DFT results

Crystal, Symmetry, System, Theory, Remark, Result
orthorhombic BeZnS₂(010) slab, #31, 14.5 Å thick layer, HSE06, -, ionization energy 6.6 eV
monoclinic BaPtAs₂O₈, #12, -, HSE06, -, lattice constant a 8.231 Å; lattice constant b 5.416 Å; lattice constant c 7.906 Å
tetragonal BaZrN₂, #122, "substitutional carbon on the nitrogen site, with 25% carbon", mBEEF, -, net spin moment of the cell 1 μB; largest spin moment on one atom 0.339 μB
In4Se3S, P2/m, "sheet, 1 layer", HSE12s, -, calculated band gap 2.4 eV
tetragonal RuNi₃Al₄(110) slab, #123, 8.3 Å thick layer, HSE06, doubtful: it includes the strain energy of another functional's geometry, surface energy 1.9 J/m2
ZrPd2Sb, P63/mmc, "(10-10) surface, 7.7 Å film", r²SCAN, -, surface energy 1.5 J/m2
Rh2AgSn2, -, "(100) film, about 11 Å thick (on the ordered crystal's own axes), with Ir for the outermost Rh", HSE06, -, density of states within about 0.2 eV of the Fermi level 0.386 states/eV per atom
cubic Ni₆Zn₂N(111) slab, #225, 12.5 Å thick layer, r²SCAN+rVV10, -, density of states within about 0.2 eV of the Fermi level 0.444 states/eV per atom
rhombohedral ordered Cd₀.₈Zn₀.₂S(112̄0) slab, #160, 6.1 Å thick layer, HISS, -, electron affinity 3.6 eV
WMoS4, Cmm2, "sheet, 3 layers", HSE06+D3(BJ), -, ionization energy 5.7 eV
tetragonal ordered Hf₀.₅Zr₀.₅O₂, #88, -, TM, -, volume 11 Å³/atom
cubic nickel, #225, "substitutional niobium atom, substitution level 1/27", PBEsol+SOC, doubtful, net spin moment of the cell 12.24 μB